First-principles data

Ta₂BSb (Cmcm) by DFT (r2SCAN) -> volume per atom 15.9 Å^3/atom
Cd₁₆Ge₁₅RuN₃₂ (P1) by r²SCANh -> volume per atom 13.1 Å^3/atom